When tetragonal Sc5MnPd4 (space group P4/mmm, tetragonal) (spins alternating (001) planes) is calculated with HSE06, the net magnetization is 0.00 Bohr magnetons per atom.

When monoclinic Rh3Ni7 (space group C2/m, monoclinic) (+2% biaxial strain in the (100) plane) is calculated with PBEsol (remark: doubtful), the net magnetization is 0.66 Bohr magnetons per atom.

We ran r²SCAN on cubic Co7Pt (space group Fm-3m, cubic) (+2% biaxial strain in the (001) plane) and found that its net magnetization is 1.71 Bohr magnetons per atom.

We ran HSE12s on tetragonal Fe7Co (space group I4/mmm, tetragonal) and found that its net magnetization is 2.75 Bohr magnetons per atom.

When BeMnS2 (space group I-42d) (at 1.5 GPa) is calculated with WC, the net magnetization is 0.00 Bohr magnetons per atom.

When monoclinic Co2Pt2Ni3 (space group Cm, monoclinic) is calculated with HISS, the net magnetization is 1.08 Bohr magnetons per atom.

When cubic ReFe2Si (space group Fm-3m, cubic) is calculated with LDA, the net magnetization is 0.62 Bohr magnetons per atom.

When Fe3Pd4Si (space group I4/mmm) is calculated with PBEsol (remark: not the ground state), the net magnetization is 0.00 Bohr magnetons per atom.